Calculated properties

Y2La3Ge3 (space group P6_3/mcm, No. 193)
functional: r2SCAN
E_f: -0.84 eV per atom

OsRuNd2P2O2 (space group P-4m2, No. 115)
functional: r2SCAN
E_f: -2.10 eV per atom

KNaSrBr4 (space group Imma)
functional: r²SCAN+rVV10
E_f: -2.07 eV per atom

CaLi2At4 (space group C2/m, No. 12)
functional: r²SCAN+rVV10
E_f: -1.31 eV per atom

Mn24Ta5 (space group I-43m, No. 217)
functional: r2SCAN
E_f: 0.01 eV per atom

C8H16N4S2 (space group P-1, No. 2)
functional: r²SCAN+rVV10
E_f: -0.10 eV per atom

Ni5ZrSb (space group P4/mmm, No. 123)
functional: r2SCAN
E_f: -0.21 eV per atom

Cs3Pa2Se5F2 (space group I4/mmm)
functional: r²SCAN+rVV10
E_f: -2.12 eV per atom

AgBaF6 (space group R-3m, No. 166)
functional: r2SCAN
E_f: -2.17 eV per atom

Pd4La3Si4 (space group Immm, No. 71)
functional: r2SCAN
E_f: -0.98 eV per atom

Y2PdAu3Ga4 (space group P-4m2)
functional: r2SCAN
E_f: -0.72 eV per atom

Rb2TiBr2Cl4 (space group I4/mmm)
functional: r²SCAN+rVV10
E_f: -2.03 eV per atom